Simulation summary

FeSb2O6(100) surface (space group No. 136), 9.4 Å film by r²SCAN → mean nearest-neighbor separation 1.965 Å, film thickness measured between the outermost atomic centers 8.961 Å, closest atom–atom distance 1.891 Å
TiCu2Ge (space group P4/mmm), neutral C interstitial, 32-atom cell by r2SCAN+D3(BJ)-ATM → electronic density of states near the Fermi level (within about 0.4 eV) 0.457 states/eV per atom
HfZrMo4O16 (space group No. 12) by PET-MAD-S 1.6+D3(BJ) (machine-learned potential) → B_0 31 GPa
CrIr3 (space group No. 221), Pt_Ir defect, 1 in 24 by r²SCAN → electronic density of states near the Fermi level (within about 0.4 eV) 0.679 states/eV per atom, spin polarisation near the Fermi level 36.13 %, total magnetic moment per cell 11.46 Bohr magnetons, highest spin magnetic moment among all atomic sites 2.427 Bohr magnetons
Sc8SnSiGe2S4 (space group No. 12) by TM (remark: doubtful: it includes the strain energy of another functional's geometry) → formation energy per atom -1.35 eV/atom
SnTeS4 (space group No. 10), 2D slab, 1 layer by rVV10 → E_vac − E_CBM 5.44 eV
HfTaC2(001) surface (space group No. 129), 9.0 Å film by HSE06 → calculated band gap 0.00 eV
ZrTiCSe (space group P-6m2), neutral Zr interstitial, 32-atom cell by HSE12s → electronic density of states near the Fermi level (within about 0.4 eV) 0.322 states/eV per atom
NaLiSeO4 (space group I-4) by r²SCAN → average volume per atom 14.7 Å³/atom
RuCo4Al2Si3 (space group No. 38) by MS-B86bl (remark: doubtful: it includes the strain energy of another functional's geometry) → ΔE_mix vs. Cmmm RuCo4Al5 and Cmmm RuCo4Si5 -70.73 meV/atom
La2GaN3 (space group C2/c), (001) surface, 11.9 Å film by GGA-PBEsol → E_vac − E_CBM 2.43 eV
beta-dialuminium titanium pentaoxide, B_Al defect, 1 in 12 by LDA (remark: doubtful: it includes the strain energy of another functional's geometry) → ΔE_sub 3.23 eV
CsAlCl4 (caesium tetrachloroaluminate) (space group No. 62), neutral V_Al defect, 24-atom cell by GGA-PBEsol (remark: doubtful: the cell, or its vacuum, may be too small for this result) → calculated widest gap in the density of states around E_F 2.353 eV, calculated occupied-unoccupied gap 0.667 eV
PtSbSe (space group P213), (001) surface, 12.7 Å film by GGA-PBEsol → mean nearest-neighbor separation 2.580 Å, film thickness measured between the outermost atomic centers 11.18 Å, closest atom–atom distance 2.520 Å
InAl3P3Sb(11-20) surface (space group No. 160), 6.1 Å film by HSEsol → calculated lowest direct bandgap 0.731 eV
BaTi2Nb2O6 (space group P4/mmm) by r²SCAN → unit-cell edge length a 4.106 Å, c 8.195 Å
ordered PbSe0.6Te0.4 (space group No. 71), neutral Pb_Se defect (site 1 of 2), 30-atom cell, from the pure elements by r²SCAN → E_form 2.88 eV
Y6SbTe3S2 (space group No. 12) by PET-MAD-S 1.6 (machine-learned potential) → G_VRH 34.94 GPa, modulus of elasticity (Hill average) 89.00 GPa, VRH Poisson's ratio 0.274, longitudinal wave speed c_L in a polycrystal 4.421 km s⁻¹, shear sound speed (polycrystalline) 2.467 km s⁻¹, Debye temperature Θ_D from the average sound velocity 274.1 K
BaMgAl3 (space group No. 119), In_Mg defect, 1 in 9 by r²SCAN → electronic density of states near the Fermi level (within about 0.4 eV) 0.316 states/eV per atom
Be2SnSiP4 (space group No. 82), Au_Be defect (site 1 of 2), 1 in 10 by HSE06 → calculated widest gap in the density of states around E_F 0.977 eV, calculated occupied-unoccupied gap 0.000 eV, total magnetic moment per cell 1 Bohr magnetons, highest spin magnetic moment among all atomic sites 0.123 Bohr magnetons
Ag2CuAsS4 (space group I-4), Pb substituting for Ag (site 1 of 2), 1 in 8 by optB88-vdW (remark: doubtful: it includes the strain energy of another functional's geometry) → ΔE_sub 0.07 eV
Pt3In (space group No. 12), neutral V_Pt defect (site 1 of 3), 32-atom cell by GGA-PBEsol → electronic density of states near the Fermi level (within about 0.4 eV) 0.569 states/eV per atom
trirutile-type magnesium ditantalate, Ru_Ta defect, 1 in 8 by GGA-PBEsol → total magnetic moment per cell 3 Bohr magnetons, highest spin magnetic moment among all atomic sites 1.608 Bohr magnetons
Fe2Ir (space group C2/m) by HISS → net spin moment 2.40 μB/atom